Simulation summary

Crystal & Space group & System & Method & Remark & Electron effective mass m* [m₀] \\
\hline
Pb3HfTi2O9 & Cmmm, No. 65 & - & LAK & doubtful & 0.82 \\
Ni2GeO4 & Fd-3m & - & DFT-PBEsol & - & 0.73 \\
Ga2AlB3N6 & P3m1, No. 156 & - & DFT-PBE & - & 0.61 \\
CuGaCl4 & Cmmm, No. 65 & external pressure of 8 GPa & DFT-PBEsol & - & 0.32 \\
Na2TaNbO6 & R3, No. 146 & - & DFT-PBE & - & 0.73 \\
BaSr2Ti3O9 & P4/mmm & +3% uniaxial strain along [110] & DFT-PBEsol & - & 0.55 \\
Sb2AlP2As & Cm & - & PBE+D3(BJ) & doubtful: the gap is so narrow that the bands may be inverted & 0.36 \\
InAl3O6 & R3 & -0.75% biaxial strain in the (10-10) plane & DFT-PBEsol & - & 0.36 \\
rutile GeO2 & - & [100] axis strained by +1.6%, remaining dimensions unchanged & GLLB-SC & - & 0.25 \\
tetragonal CaTiO3 & - & -2% uniaxial deformation along [110] & DFT-PBE & doubtful & 0.79 \\
Sc2InAl2N5 & R3m, No. 160 & - & DFT-PBE & - & 0.47 \\
Ba3SrNb2O9 & P6_3/mmc, No. 194 & -0.75% uniaxial deformation along [1-100] & DFT-PBEsol & doubtful & 1.59 \\
LiGeNbO5 & Pnma, No. 62 & -1.5% uniaxial deformation along [100] & DFT-PBE & doubtful & 1.79 \\
monoclinic In2Ge2O7 & - & +1% uniaxial deformation along [010] & DFT-PBEsol & - & 0.23 \\
InGa2AlAs4 & P-4m2, No. 115 & - & PBE+D3(BJ) & - & 0.03 \\
Ga2Al3Sb5 & Cm, No. 8 & biaxially strained by -4.5% in the (001) plane, cell otherwise fixed & PBEsol+D3 & doubtful & 0.15 \\
Ag2TaNbO6 & R3 & +0.8% biaxial strain in the (11-20) plane & DFT-PBEsol & - & 0.61 \\
Sb2SSeI2 & Pmn21 & +3.6% shear strain between [100] and [001] & PBE+D3(BJ) & - & 0.33 \\
BaPbSn2O6 & P4/mmm, No. 123 & - & DFT-PBE & - & 0.21 \\
SnGe3Se2S2 & Pm, No. 6 & - & DFT-PBEsol & - & 0.22 \\
ZnMnTe2 & Cm & - & PBE+U & - & 0.13 \\
Hf2GeSiO8 & C2/m, No. 12 & - & mBJ & - & 0.50 \\
NaLiNb2O6 & R3, No. 146 & biaxially strained by +1.5% in the (0001) plane, cell otherwise fixed & DFT-PBE & doubtful: the k-points may have missed a band edge, or a crossing of bands & 1.44 \\
Ba2LaTaO6 & R-3 & +3% biaxial strain in the (0001) plane & DFT-r2SCAN & - & 0.75 \\
InSc2BN4 & Cm & +1.5% biaxial strain in the (010) plane, other dimensions held & DFT-PBEsol & - & 0.17 \\
WMo3SSe7 & - & ultrathin sheet, under an in-plane biaxial strain of -1% & LAK & - & 0.51 \\
GeSO3 & P21/m & - & DFT-PBEsol & - & 0.77 \\
MgZnO2 & R3m, No. 160 & biaxially strained by -2.25% in the (10-10) plane, cell otherwise fixed & DFT-r2SCAN & - & 0.28 \\
InB6N7 & Fmm2, No. 42 & - & DFT (LDA) & - & 0.50 \\
Ba2TiSnO6 & Pmm2, No. 25 & +0.8% uniaxial deformation along [001] & DFT-PBEsol & - & 0.36 \\
CdGeO3 & R-3c, No. 167 & - & DFT-PBEsol & - & 0.18 \\
Ca2TiPbO6 & P4/mmm, No. 123 & - & TPSS & - & 0.22 \\